At the LDA level, ordered Sn₀.₂₅Si₀.₂₅Ge₀.₅ [P3m1, trigonal] (remark: without LO-TO splitting) shows a maximum zone-center phonon frequency (no LO-TO splitting) of 390 cm-1.
According to r2SCAN, CaMgRh2C2 [Fmmm] has a min. optical phonon freq. at Γ (imag. as negative) of 17.36 cm-1.
At the vdW-DF3-opt1 level, CNNb₂Ta₂ [P3̄m1, trigonal] (on the lattice of Ta2Mo2CN) shows an electronic density of states near the Fermi level (within about 0.2 eV) of 0.358 states/eV per atom.
At the SOGGA level, intermetallic MnCo [Pmma, orthorhombic] (remark: without LO-TO splitting) shows a maximum zone-center phonon frequency (no LO-TO splitting) of 329 cm-1.